[DFT (r2SCAN)] GaRuO3 [C2/m] (remark: the magnetic order is undecided): net magnetic moment μ = 0.00 μB per atom